Computed values

Q: What does ωB97M(2)//PBE0-D3(BJ) give for the gas-phase reaction SF6 → SF5 + F (remark: not checked against measurements)?
A: The bond-breaking enthalpy at 298 K is 427.7 kJ mol⁻¹.

Task: estimate the r2SCAN+rVV10 result for the reaction Si-CH3 + HF → Si-F + CH4 of one molecule with one Si-CH3 bond in OSG (SiCOH) with one methyl group per Si atom (modeled as Si<sub>22</sub>C<sub>22</sub>O<sub>33</sub>H<sub>66</sub>) (scission of a representative 1.84 Å bond, with 3 O and 1 C around the attacked silicon and 3 H and 1 Si around the leaving carbon, whose other bonds lie 110°, 111° and 113° from it) (remark: this method missed its lab check on reaction energies; the glass is a bond-switching model).
Answer: ΔE<sub>rxn</sub> (vs. free molecule + empty glass, by-product removed to the gas phase, negative = favourable) -1.58 eV